DFT results

- FePtAu₄ [#12]: DFT (PBEsol) cell volume per atom 16 Å3/atom
- NbW₂S₃Te₂Se [#8]: rVV10 cell volume per atom 22 Å3/atom
- CdHg₂Zn₂Se₅ [#44]: hybrid DFT (HSE06) cell volume per atom 27 Å3/atom
- Zn₅CdSnO₈ [#71]: DFT (r2SCAN) cell volume per atom 11 Å3/atom